Calculated properties

TaN(001)/a-Al₂O₃/TaN(001) sandwich structure, interface 2; LAK (remark: one small model of the interface; the same calculation in HSE06 failed its lab check on electron barriers); hole barrier Φh (EF to oxide VBM): 3.87 eV